Computed values

## bare Cu(111) slab, surface Cu atom (bonded to 9 Cu, and to Cl and Mo of the adsorbate; 0.1 Å above the adsorbate-free surface's top heavy atom; one of 2 alike) beside the adsorbed product of the step MoCl3* → MoCl2* + Cl* (earlier: MoCl5 dissociates at its bond to Cl, then the fragment gives Cl to the face), surface concentration Γ = 1.14 nm⁻²
r2SCAN on r2SCAN+rVV10 geometries results
remark: the product may have lower forms
Bader charge on Cu in the ground state: 0.12 e
q_Bader(Cu) with the core hole (hole charge included): 0.63 e
max–min spread in initial-state Cu 2p3/2 chemical shifts among like atoms: 0.09 eV